Computed values

rhombohedral ordered Cd₀.₄Zn₀.₆Te (#160), neutral Cd-on-Te antisite defect (CdTe) (site 3 of 5), periodic cell with 40 atoms; r²SCAN; average outward relaxation of the first-neighbor shell around the defect -0.004 angstrom; maximum displacement of a host atom from its unrelaxed position 0.203 angstrom
Au3NbTe4 (P-43m), Mg substituting for Au, 1 in 12; optB86b-vdW (remark: doubtful: it includes the strain energy of another functional's geometry); substitutional energy -0.3 eV